crystal	symmetry	method	remark	TO phonon at Γ [cm⁻¹]	experimental value
rock-salt SnTe	Fm3̄m, cubic	HSE06	negative for an imaginary frequency, so the structure is unstable in this method	-49.3	zone-centre TO phonon 3.2 meV (rock salt, 4 K)
rock-salt LiCl	-	BLYP	-	116	zone-centre TO phonon 191 cm⁻¹ (infrared reflectivity oscillator fit)
CdSiP₂ chalcopyrite	-	revPBE+D3	the highest polar mode's	502	-
ZnTe	F-43m	vdW-DF-cx	-	179	zone-centre TO phonon 182.5 cm⁻¹ (300 K, FTIR reflectivity fit)